{"compound": "Cu₂I₄Zn", "space_group": "I4̄2m, tetragonal", "system": "Cd(Cu) defect, 1 in 10", "method": "PET-OMat-S (machine-learned potential)", "substitutional energy [eV]": 0.20}